First-principles data

Formula, Space group, Case, Theory, Remark, Result
RuAl2, I4/mmm, "Ag substituting for Ru, 1 in 16", PET-MAD-S 1.6 (machine-learned potential), -, substitutional energy 2.91 eV
Zr2Cu2P3, P-1, "Sb substituting for P (next to 4 Cu and 3 Zr), 1 in 12", MACE-MPA-0 (machine-learned potential), -, substitutional energy 1.85 eV
Pt₂Mo₃Nb₃, R32, -, GAM, doubtful, electronic density of states near the Fermi level (within about 0.4 eV) 1.145 states/eV per atom
MnCoSe2, P-4m2, "sheet, 2 layers", MVS, doubtful, vacuum work function 5.48 eV